- FrCsAu6Se4 in C2/m, #12: r2SCAN average distance between Fr and its 18 nearest neighbours 4.081 Å, average distance between Cs and its 18 nearest neighbours 4.071 Å